Simulation summary

We ran rMS-RPBEl on CdZn4S2Te3 (R3m) and found that its ΔEf is -0.48 eV/atom.

When Au2In (No. 139) is calculated with r2SCAN, the ΔEf is -0.18 eV/atom.

When Sc2O2Se (No. 164) is calculated with SevenNet-l3i5 (machine-learned potential), the ΔEf is -2.92 eV/atom.

We ran PET-OMat-S (machine-learned potential) on Pb2Ge7Si3 (No. 156) and found that its ΔEf is 0.18 eV/atom.